| crystal | case | functional | remark | result |
|---|---|---|---|---|
| β-Si$_3$N$_4$(0001) with 6.0 × 10¹⁴ Si-H and 6.0 × 10¹⁴ NH cm⁻² | etch step (*N)2(*NH)SiH + HCl(g) → (*N)(*NH)SiHCl + *NH (HCl breaking the Si-N back bond (to *N)), 1.50 nm² cell | rev-vdW-DF2//r²SCAN+rVV10 | not checked against measurements | adsorption energy of the pre-reaction complex (negative if exothermic) -0.34 eV; ΔE (separated reactants → product) 0.78 eV; reaction energy at the most favourable site found (product relative to separated reactants) 0.06 eV |
| α-cristobalite SiO2(101) with 4.9 single silanols per nm² | reaction O-H* + BF3 → O-BF2* + HF (first ligand exchange), 1.63 nm² cell | HSE06-D3(BJ)//r²SCAN+rVV10 with a ωB97M-V cluster correction | not checked against measurements | energy of adsorption of the unreacted species (exothermic taken as negative) -0.67 eV; reaction energy from separated reactants to separated products -0.04 eV; E(adsorbed products before desorption) − E(separated reactants) -0.59 eV; energy required to desorb the gaseous product 0.54 eV |
| Ge(100)-(2×1), with one Cl on each dimer atom | etch step (*Ge)2(*GeCl)GeCl + HF(g) → (*Ge)2GeClF + *GeHCl (HF breaking the Ge-Ge dimer bond), 1.28 nm² cell | HSE06-D3(BJ)//r²SCAN+rVV10 | not checked against measurements | adsorption energy of the pre-reaction complex (negative if exothermic) -0.24 eV |
| fluorinated α-Al$_2$O$_3$(0001) with 15.3×10¹⁴ F/cm² | ligand transfer F* + TiCl4 → Cl* + TiFCl3, which hands Cl to a top Al atom (originally bonded to 3 O and 3 F; already with 2 Cl in place of as many F), 1.37 nm² cell | RPBE//r²SCAN+rVV10 | not checked against measurements | adsorption energy of the unreacted molecule (negative = exothermic) 0.23 eV |
| 4H-SiC(000-1), with one H on each top C atom | etch step (*Si)3CH + NF2(g) → (*Si)3C• + NHF2(g) (NF2• taking H), 0.98 nm² cell | r²SCAN+rVV10 | not checked against measurements; on the hexagonally stacked one of this polytype's two terraces | adsorption energy of the pre-reaction complex (negative if exothermic) -0.14 eV; reaction energy from separated reactants to separated products 1.14 eV |
| diamond(111), with one H on each top C atom | etch step (*C)3CH + H(g) → (*C)2CH2 + *C• (H• breaking the C-C back bond), 0.88 nm² cell | HSE06-D3(BJ)//r²SCAN+rVV10 with a ωB97M-V cluster correction | not checked against measurements | adsorption energy of the pre-reaction complex (negative if exothermic) 0.07 eV; ΔE (separated reactants → product) 1.69 eV |
| Si(111) surface with each topmost Si atom bonded to one H atom | etch step (*Si)3Si(OCH3) + HF(g) → (*Si)2SiF(OCH3) + *SiH (HF breaking the Si-Si back bond), 1.15 nm² cell | RPBE//r²SCAN+rVV10 | not checked against measurements | adsorption energy of the pre-reaction complex (negative if exothermic) -0.18 eV; ΔE (separated reactants → product) -0.03 eV |
| hydrogen-passivated Si$_{0.5}$Ge$_{0.5}$(100)-2×1 surface with a single H bonded to every dimer atom | etch step (*Ge)(*Si)(*SiH)GeF + HF(g) → (*Ge)(*SiH)GeF2 + *SiH (HF breaking the Ge-Si back bond), at the Ge that starts bonded to F at 1.77, Si at 2.40, Si at 2.46 and Ge at 2.44 Å, whose 2.40 Å bond breaks, 1.22 nm² cell | RPBE//r²SCAN+rVV10 | not checked against measurements; one random arrangement of the alloy | adsorption energy of the pre-reaction complex (negative if exothermic) -0.19 eV; ΔE (separated reactants → product) 0.26 eV |